Calculated properties

Compound	Symmetry	Functional	Result
H1 K1 Mn1 O10 P3	No. 15	r2SCAN+U	n(K 3p) per atom summed over filled states 6.0; normalized first moment of the occupied K 3p projected density of states about the VBM -12.01 eV; n(Mn 3d) per atom summed over filled states 4.8; normalized first moment of the occupied Mn 3d projected density of states about the VBM -3.73 eV; n(H 1s) per atom summed over filled states 0.4; normalized first moment of the occupied H 1s projected density of states about the VBM -8.40 eV
LaZrGe3	P63/mmc	r²SCAN	average Bader volume of La 22.7 Å3; average Bader volume of Zr 15.6 Å3; average Bader volume of Ge 24.4 Å3
Ag2 Ca1 F8 Si1	No. 10	r²SCAN	principal component of the electric field gradient at the silver site 8.14 ×10²¹ V/m²; silver electric field gradient (EFG) asymmetry parameter 0.38; principal component of the electric field gradient at the calcium site 5.97 ×10²¹ V/m²; calcium electric field gradient (EFG) asymmetry parameter 0.96; abs(C_Q) for Ca 5.89 MHz; Ca NQR frequency ν_NQR (highest line) 1.14 MHz
intermetallic NbMn4Zn	No. 216	r²SCAN	maximum local spin magnetic moment μ_spin within a sphere 2.50 μ_B; energy of the most stable non-altermagnetic spin configuration with respect to the most stable altermagnetic one -66 meV per magnetic atom
intermetallic Zr2CuGa3	No. 8	r²SCAN	ε_1 at 633 nm 6.0; imaginary part of the relative permittivity at 633 nm 19
Na2Ag3F8	P-1	r²SCAN	first-neighbor distance r(Ag–F) 2.03 Å; first-neighbor distance r(Na–F) 2.26 Å
B1 F3 Gd2 O3	No. 14	r²SCAN	hole effective mass along [001] 3.5 m_e; hole eff. mass (b direction) 10 m_e
CsBO2	R-3c	r2SCAN shifted to the HSE06 gap	RI (long-wavelength limit) 1.58; optical dielectric constant 2.51; optical constant n at 589 nm 1.60; optical birefringence (λ → ∞) 0.057; birefringence at a wavelength of 589 nm 0.060; Abbe number 64